DFT results

α-aluminum oxide in R-3c, rhombohedral, Mo at an interstitial site, charge +1, spin 1/2, about Ci symmetry, nucleus: Al with 6 O at 1.80 to 2.17 Å and 1 Mo at 2.26 Å, 2.26 Å from the atom with the most spin, mean of 2 alike by HSE (remark: the isotropic part lacks core polarization) → smallest-magnitude principal component of A(²⁷Al) -23.1 MHz, intermediate-magnitude principal value of the ²⁷Al hyperfine tensor -25.0 MHz, largest-magnitude principal component of A(²⁷Al) -25.4 MHz
aluminum nitride, pair made of Ca substituting for Al and Ca substituting for Al, charge +1, spin 3/2, about C1 symmetry, nucleus: Al with 4 N at 1.86 to 1.89 Å, 1.86 Å from the atom with the most spin by HSE (remark: the ground state is unsure; the isotropic part lacks core polarization) → smallest-magnitude principal component of A(²⁷Al) -8.88 MHz, intermediate-magnitude principal value of the ²⁷Al hyperfine tensor -9.65 MHz, largest-magnitude principal component of A(²⁷Al) -10.0 MHz